First-principles data

4H-SiC, Os substitutional on Si, 4H polytype, charge +2, spin 1, on the quasi-cubic site of Si, about C3v symmetry, nucleus: Si with 4 C at 1.87 to 1.94 Å, 3.16 Å from the atom with the most spin, mean of 9 alike by r2SCAN on HSE06 geometries (remark: the isotropic part lacks core polarization) -> isotropic ²⁹Si hyperfine coupling a -18.4 MHz, axial ²⁹Si hyperfine coupling b (A∥ = a + 2b) -2.77 MHz